Simulation summary

| Formula | Space group | Case | Method | Remark | Result |
|---|---|---|---|---|---|
| otherwise H-covered Si(110) | - | reaction BH3(g) → BH2* + H* (dissociative adsorption) at two bonded surface atoms (bare Ge and bare Ge), 1.25 nm² cell | HSE06-D3(BJ)//r2SCAN+rVV10 with a ωB97M-V cluster correction | r2SCAN+rVV10 missed its lab check on barriers | activation energy with respect to the adsorbed reactant 0.01 eV; E_TS relative to separated reactants -1.11 eV; energy barrier of the reverse step 0.38 eV |
| gaseous GeHMeCl⁺ | - | singlet, cation of: chlorohydrido(methyl)germanium | ωB97X-D3(BJ) | - | distance from central Ge to ligand H 1.520 Å; r(Ge-C) 1.900 Å; r(Ge-Cl) 2.054 Å; C-Ge-Cl bond angle 119 degrees; C-Ge-H bond angle 127 degrees; Cl-Ge-H bond angle 114 degrees |
| the aqueous cleavage of the B-N bond of B(OH)2-NHSiH3 (a cluster model of SiBN) by acid hydrolysis with H3O⁺ | - | 3 further explicit waters, etchant at 1 mol/L, associative path | DLPNO-CCSD(T)/CBS//B3LYP-D4 plus ωB97M-V/SMD solvation | this method missed its lab check | ΔG_RC relative to isolated reactants (T = 25 °C) 35.1 kJ/mol; ΔG_TS1 relative to the sum of the isolated reactants (B–O bond making, T = 25 °C) 49.6 kJ/mol; Gibbs energy change from the separated reactants to the first intermediate (adduct) at 25 °C 22.5 kJ/mol; ΔG of the second intermediate vs. separated reactants (adduct, 25 °C) 34.5 kJ/mol; G(TS3, B-N breaking) − ΣG(isolated reactants) at 25 °C 46.7 kJ/mol; Gibbs free energy of the product complex relative to the separated reactants at 25 °C -19.8 kJ/mol |
| tetragonal HfO₂ | - | substitutional Nb impurity at the Hf site | hybrid DFT (HSE06) | this method missed its lab check | max. stable charge state q 1 e; minimum stable charge state -1 e |
| pristine surface of amorphous InGaZnO₄ | - | surface Zn atom (bonded to 3 O, and to N of the adsorbate; 1.6 Å below the adsorbate-free surface's top heavy atom) beside intact adsorbed NH3, surface concentration Γ = 0.86 nm⁻² | HSE06 ΔSCF on r2SCAN+rVV10 geometries | its lab check passed, but had no case like this; one small patch, and a learned potential made the glass; its calibration, in a metal, may not carry over | zinc 2p3/2 ionisation energy referred to the adsorbate-free surface's vacuum level after calibration against a single measured line 1027.66 eV |
| isolated slab with 4 metal-atom layers built from bulk ferroelectric Pca21 Hf₀.₅Zr₀.₅O₂ in the (001) orientation | - | after uptake of 2 H₂O on each of the two surfaces of a 26 Å² cell, polar axis [001], Hf and Zr occupying alternate planes, face polarity assigned from the original cut | one-shot HSE06 on r2SCAN+rVV10 orbitals and geometries | not checked against measurements; the film left that phase as it relaxed, and what it became depends on the search | slab energy in excess of the bulk crystal and free H₂O at 0 K, divided by the total area of both surfaces -0.121 J m⁻²; relative energy (references: bulk monoclinic P21/c and free H₂O, 0 K) 17.0 meV per cation |
| HN(CH₃)₂* on the N-terminated ε-TaN(101̄1) surface | - | - | RPBE//rev-vdW-DF2 | the same calculation in rev-vdW-DF2 missed its lab check on binding energies | adsorption Gibbs free energy ΔG_ads(T, p) at T = 200 °C and p = 10 Pa, harmonic approximation 0.18 eV; adsorption Gibbs free energy ΔG_ads(T, p) at T = 300 °C and p = 10 Pa, harmonic approximation 0.43 eV; adsorption Gibbs free energy ΔG_ads(T, p) at T = 400 °C and p = 10 Pa, harmonic approximation 0.68 eV |
| amorphous SiO₂ with 4.1×10¹⁴ OH/cm² | - | reaction [C2H3O2]* + HfCpCl3 → Cl* + [C2H3O2]Hf(C5H5)Cl2 (HfCpCl3 = trichloro(cyclopentadienyl)hafnium) at a full inhibitor layer of acetic acid (bound by AcOH + OH* → C2H3O2* + H2O; 3.4 per nm²), slab cell with a surface area of 1.45 nm² | r2SCAN+rVV10 | an unconfirmed saddle; one patch of a glass that a learned potential made; the slab has a lower form | reacting Hf-O distance at the transition state 2.62 Å; reacting Cl-Si distance at the transition state 2.56 Å; reacting Hf-Cl distance at the transition state 2.54 Å; reacting O-Si distance at the transition state 1.81 Å |
| SiMe3Cl adsorbed on bare β-Ga2O3(010) | - | coverage 0.73 per nm², reacted: split into SiC3H9 (on O) and Cl (on Ga), 1 Si-Cl bond opened | RPBE-D3//r2SCAN+rVV10 | not checked against measurements; the surface is metastable, as it has a lower form; other products may be lower | reactive adsorption energy relative to the gas-phase molecule (negative = exothermic) -2.24 eV |
| the reaction AlH3* → AlH2* + H* on W(110) | - | - | rev-vdW-DF2 | - | Al-H separation at the saddle point for the dissociating bond 1.93 Å; magnitude of the TS imaginary frequency with the slab atoms held fixed 270 cm-1; net Bader charge of the adsorbate at the transition state -0.20 e; zero-point energy correction to the forward activation energy -0.04 eV |
| monocation [Cu(NO₂)(H₂O)₅]⁺ in water solution | - | octahedral, doublet, ligand bound by 1 N; ligand, in any protonation state: nitrite | B3LYP-D4/C-PCM with no outer waters | - | largest harmonic vibrational wave number ν̃ 3841 cm-1 |
| amorphous Al₂O₃ with 7.2×10¹⁴ OH/cm² | - | pentakis(dimethylamido)tantalum adsorbed, in-plane cell area 1.11 nm², pressure of the gas 10 Pa | transition-state theory on ωB97M-V//r2SCAN+rVV10 | not checked against measurements; crowded by its periodic images; includes a rearrangement of the surface; one patch of a glass that a learned potential made; the slab has a lower form | log10 of the fractional coverage of physisorbed or chemisorbed intact molecules in equilibrium with the gas at 250 °C, not counting reactions -1.6 |
| wurtzite ZnO | - | substitutional Ge impurity at the Zn site, BTE-RTA, T = 300 K, q = +2, n_def = 1e20 cm⁻³, carrier-phonon scattering not included | PBEsol (partly with r2SCAN force constants) + T-matrix and Boltzmann transport | the same calculation in r2SCAN missed its lab check on dopants that give free carriers; the defect's scattering is probably a little low | vibrational frequency below which modes carry 50% of the phonon heat flux 1.8 THz; phonon mean-free-path threshold below which 50% of heat conduction occurs 140 nm |
| cubic InAs | F4̄3m | substitutional Be impurity at the In site, best-case growth conditions for incorporation, μ_Be = -0.11 eV and μ_In = -0.42 eV with the elemental standard states as zero | r2SCAN+rVV10 with HSE06 band edges | not checked against measurements | defect formation energy of the -1 charge state for E_F at the valence band edge 0.82 eV; defect formation enthalpy with the Fermi energy at midgap 0.61 eV |
| MoOCl₃* → MoCl₃* + O* on the Mo/N-terminated β-Mo₂N(001) surface | - | - | RPBE//rev-vdW-DF2 | it probably has a faster way to split | forward activation barrier from the adsorbed reactant 1.61 eV; transition-state energy referenced to the vapour-phase reactant -2.07 eV |
| mono-F-terminated Si(100)-(2×1) (one F bonded to each dimer atom) | - | etch step (*Si)2(*SiF)Si• + IF5(g) → (*Si)2(*SiF)SiF + IF4(g) (the dangling bond taking F from IF5), A = 1.18 nm² per surface cell | transition-state theory on RPBE//r2SCAN+rVV10 | r2SCAN+rVV10 missed its lab check on barriers; semilocal DFT tends to lower or remove radicals' barriers | log10 of the reaction rate per free site (s⁻¹) from the gas at 1 Torr and 25 °C -4.8; log10 of the reaction rate per free site (s⁻¹) from the gas at 1 Torr and 250 °C -2.0; log10 of the reaction rate per free site (s⁻¹) from the gas at 1 Torr and 600 °C -0.3 |
| CaTiO₃ (perovskite) | - | (001) thin film at an equibiaxial strain of +1%, P1 phase, pseudocubic coordinates with a ≤ b, single-domain response at fixed strain and 0 K | DFT-PBEsol | the same calculation in r2SCAN+rVV10 missed its lab check; functionals disagree on how polar it is; the cell is polar, so this may be a frozen ferroelectric's response; r2SCAN+rVV10 overestimates undoped CaTiO3's permittivity | minimum principal static relative permittivity 121; intermediate principal static dielectric constant 166; largest principal static dielectric constant 273 |
| methylated silica glass (SiCOH) with three Si atoms for every two methyl groups (simulation cell Si₂₇C₁₈O₄₅H₅₄) | - | reaction Si-CH3 + NH3 → Si-NH2 + CH4 of one molecule with one Si-CH3 bond, scissile bond of 1.83 Å chosen to give a low-energy transition structure, attacked Si center bearing 3 O and 1 C, departing C bearing 3 H and 1 Si, angled 110°, 110° and 113° from that bond | r2SCAN+rVV10 | this method missed its lab check on reaction energies; the glass is a bond-switching model | ΔE_rxn (vs. free molecule + empty glass, by-product removed to the gas phase, negative = favourable) -0.72 eV |
| orthorhombic Si₂N₂O | Cmc2₁ | substitutional Ti impurity at the Si site, charge -2, spin 1, about C1 symmetry, nucleus: Ti with 1 O at 1.91 Å and 3 N at 2.05 to 2.08 Å, part of the defect and with the most spin | r2SCAN on HSE06 geometries | transition-metal guests' couplings missed their lab check; this charge is never the stable one; the ground state is unsure; much of the isotropic part may be the PAW potential's error; the orbital term is left out, and may be large; in a test radical the isotropic part was over 25% off the all-electron value | ⁴⁷Ti isotropic hyperfine coupling constant 14.3 MHz |
| Ir(111)-(2×2) with 0.25 ML of O in fcc sites | - | surface Ir atom (bonded to 9 Ir, and to Cl of the adsorbate; 1.2 Å below the adsorbate-free surface's top heavy atom; one of 3 alike) beside reacted SiCl4 (split into Cl3Si (on Ir and O) and Cl (on Ir)), surface concentration Γ = 0.98 nm⁻² | r2SCAN on r2SCAN+rVV10 geometries | other products may be lower | Q_Bader of Ir (ground state) 0.08 e; Ir Bader charge (core-hole state, incl. hole charge) -0.08 e; initial-state Ir 4f7/2 CLS range over like atoms (max − min) 0.18 eV |
| aqueous cleavage of the Hf-O bond of Hf(OH)3-OZr(OH)3 (a cluster model of doped or mixed HfO2) by OH⁻ | - | hydrolysis in 1 M etchant with 3 extra explicit solvent waters | ωB97M-V/SMD//B3LYP-D4 | this method missed its lab check; the change with temperature is unreliable; the metal has fewer neighbors than in many solids, so may react far more easily than its film; the metal may hold too few waters; ωB97M-V's barriers on metals are below measured ones; forms with a further bridge, which can be much lower, were left out | overall free-energy barrier ΔG‡ (80 °C, largest climb from the reactants or any earlier minimum) 54.0 kJ/mol; common logarithm of the transition-state theory (TST) rate per bond per second in 1 molar etchant at 80 °C 4.9 |
| Ce-doped t-HfO₂ (P42/nmc, 6.25% Ce on cation sites) | - | epitaxial constraint: polar phase (001), biaxial strain -1%, orientation of lowest energy for this phase, 1 SQS, Hf₃₀Ce₂O₆₄ | r2SCAN+rVV10 | not checked against measurements | shortest lattice parameter of the pseudocubic cell 4.996 Å; intermediate pseudocubic lattice constant 5.093 Å; pseudocubic long-axis length 5.199 Å |
| gas-phase reaction Hf(OMe)4 + HF → HfF(OMe)3 + MeOH | - | - | ωB97M-V//PBE0-D3(BJ) | not checked against measurements | reaction enthalpy change, ΔH_rxn (298 K) -48.5 kJ/mol; ΔG (298 K, 1 bar) -56 kJ/mol; ΔG (500 K, 1 bar) -63 kJ/mol; ΔG (700 K, 1 bar) -71 kJ/mol |
| Ti(O)H → TiH + O (gas phase) | - | - | PBE0-D3(BJ)//ωB97X-D3(BJ) | not checked against measurements | bond dissociation energy D_0 6.75 eV |
| interstitial H in non-crystalline In-Zn oxide of metal ratio In:Zn = 2:1 | - | sample-averaged, E_F = CBM, ½H₂ reference | hybrid DFT (HSE06) | a learned potential made the glass; not checked against measurements | ΔE_f of the most stable configuration among the sites, q = +1 -1.59 eV; defect formation energy at the lowest-energy site (q = -1, only the hydride counted for q = -1) 0.93 eV |
| an isolated pair of neutral La and Tl atoms | - | lowest electronic state found, relative to the separate atoms | scalar-relativistic ωB97M-V | not checked against measurements | pair potential V(r) at r = 0.9 Å 588.2 eV; pair potential V(r) at r = 1 Å 371.5 eV; pair potential V(r) at r = 1.1 Å 238.2 eV |
| one Ir atom on a perfect, vacancy-free 1T-ZrS₂ ML sheet (freestanding) | - | adsorption site, 48-atom periodic sheet | HSE06+rVV10 on r2SCAN+rVV10 geometries | - | highest occupied molecular orbital (HOMO) energy with respect to the vacuum on the atom's side of the sheet -6.26 eV; LUMO level, with the atom-side vacuum level as zero -5.28 eV |
| reaction MoCp(CO)2(NO)(g) → Mo(s) + 3/2 C2H2(g) + HCN(g) + 3 CO(g) + 1/2 H2(g) | - | - | ωB97M(2) with measured sublimation enthalpies | the same calculation in ωB97M-V missed its lab check | Δ_rH(298 K) 4.21 eV |
| 4H-SiC | - | substitutional Co impurity at the C site, 2a site, CN = 4 (Si), d_avg = 1.89 Å | DD-RSH-CAM | - | nearest-neighbour Co–C distance, charge state 0 2.09 Å; off-center distance of the Co dopant, charge state 0 1.54 Å; nearest-neighbour Co–C distance, charge state -1 2.05 Å; off-center distance of the Co dopant, charge state -1 1.57 Å |
| amorphous mixed oxide of indium, gallium and zinc in the atomic proportions 1:3:6 | - | Ga atom (bonded to 4 O; 4.00 Å from the defect) at an O vacancy (charge +2; the missing O was bonded to 1 Ga and 3 Zn; nearest metals Zn at 2.2 Å, Ga at 2.5 Å, Zn at 2.6 Å, Zn at 2.7 Å and Zn at 3.4 Å) | DFT (r2SCAN) | such values missed their lab check; a learned potential made the glass | C_Q (e²qQ/h) of ⁷¹Ga 24.9 MHz; asymmetry η_Q of the quadrupole coupling tensor 0.70 |
| vanadium–bismuth neutral-atom pair in isolation | - | lowest electronic state found, head-on collision, vs. center-of-mass energy | scalar-relativistic PBE0 | not checked against measurements | classical turning point at 1000 eV 0.657 Å; classical turning point at 3000 eV 0.4706 Å |
| an adatom of Bi on free-standing monolayer 2H-MoTe2 | - | - | dielectric-dependent range-separated hybrid r2SCAN | such values missed their lab check | (1+/0) CTL above the VBM 0.51 eV; (1+/0) CTL below the CBM 1.39 eV; Fermi-level position of the +1/0 charge-state transition, with the vacuum level as zero -4.89 eV |